Computed values

When Zn4InSn (No. 216) is calculated with DFT (r2SCAN), the unscreened plasma energy of free electrons is 10.58 eV, the lowest plasmon is 12.23 eV, the plasmonic quality −ε1/ε2 at 633 nm is 3.8, the sunlight absorbed by an opaque piece is 7 %, the daylight through a 10 nm film is 12 % and the mean interband ε2 from 800 to 2500 nm is 73.
We ran DFT (r2SCAN) on TiNi9As2 (No. 123) and found that its unscreened plasma energy of free electrons is 2.63 eV, its least unscreened plasma energy over polarisations is 1.81 eV, its lowest plasmon is 17.62 eV, its plasmonic quality −ε1/ε2 at 633 nm is 0.30, its sunlight absorbed by an opaque piece is 38 % and its daylight through a 10 nm film is 19 %.
We ran DFT (r2SCAN) on Hf4AlC2N (No. 194) and found that its unscreened plasma energy of free electrons is 3.71 eV, its least unscreened plasma energy over polarisations is 2.96 eV, its lowest plasmon is 18.21 eV, its sunlight absorbed by an opaque piece is 50 %, its daylight through a 10 nm film is 24 % and its width of hyperbolic range is 0.00 eV.
We ran DFT (r2SCAN) on Pd4Zn3Al2 (C2/m) and found that its unscreened plasma energy of free electrons is 6.73 eV, its least unscreened plasma energy over polarisations is 5.49 eV, its lowest plasmon is 16.22 eV, its plasmonic quality −ε1/ε2 at 633 nm is 1.0, its sunlight absorbed by an opaque piece is 31 % and its daylight through a 10 nm film is 45 %.